HISS predicts that a (112̄0) slab of In₂Ga₂P₃As (P3m1) (6.0 Å thick film) (remark: doubtful: it includes the strain energy of another functional's geometry) has a surface formation energy of 0.68 J m-2.
r²SCAN+D3(BJ)-ATM gives a (100) slab of Ca₃PdZn₈ (C2/m) (13.1 Å thick film) a surface formation energy of 1.03 J m-2.
DFT-r2SCAN gives a (110) slab of Rb₂PtH₆ (Fm3̄m) (6.0 Å thick film) a surface formation energy of 0.21 J m-2.
PET-OMAD-S (machine-learned potential) gives a (110) slab of Mg₄ZnSn₃ (P4/mmm) (11.3 Å thick film) a surface formation energy of 0.59 J m-2.
DFT-HSE06 predicts that a (112̄0) slab of MgSc₂N (P6₃/mmc) (6.4 Å thick film) (remark: doubtful: it includes the strain energy of another functional's geometry) has a surface formation energy of 1.33 J m-2.
DFT-HSE06 gives a (100) slab of Al₅PSb₄ (I4̄) (19.0 Å thick film) (remark: doubtful: it includes the strain energy of another functional's geometry) a surface formation energy of 1.11 J m-2.
DFT-HSE06 gives a (001) slab of SrIn₂I₄ (C2/m) (16.4 Å thick film) a surface formation energy of 0.02 J m-2.
DFT-HSE06 gives a (100) slab of MnNi₃ (I4/mmm) (7.0 Å thick film) (remark: doubtful: it includes the strain energy of another functional's geometry) a surface formation energy of 1.72 J m-2.
DFT-HSE06 predicts that a (010) slab of BaCaHgBi₂ (Cmc2₁) (9.3 Å thick film) (remark: doubtful: it includes the strain energy of another functional's geometry) has a surface formation energy of 0.44 J m-2.
MEAM (force field) predicts that a (001) slab of V (Pm3̄n) (4.1 Å thick film) has a surface formation energy of 2.40 J m-2. Measurements on V (bcc, Im-3m) find a mean surface energy of 2.5 J/m².
DFT-HSE06 predicts that the (100) surface of Ti2TaNbN4 (I4/mmm) (6.5 Å film) (remark: doubtful: it includes the strain energy of another functional's geometry) has a surface formation energy of 1.40 J m-2.
DFT-r2SCAN predicts that a (110) slab of Ti₄TaAl₅ (P2/m) (10.3 Å thick film) has a surface formation energy of 2.22 J m-2.
DFT-PBEsol gives a (101̄1) slab of La₂Pd₆Al (R3̄m) (9.6 Å thick film) a surface formation energy of 1.26 J m-2.
r²SCAN+D3(BJ) predicts that a (100) slab of LaPtInGa₂ (P4/nmm) (6.6 Å thick film) has a surface formation energy of 1.28 J m-2.
DFT-PBEsol gives a (010) slab of MgBe₂S₃ (Cc) (10.9 Å thick film) a surface formation energy of 0.65 J m-2.
DFT-r2SCAN predicts that the (100) surface of In3GaAs2Sb2 (C2/m) (13.4 Å film) (remark: doubtful: it includes the strain energy of another functional's geometry) has a surface formation energy of 0.41 J m-2.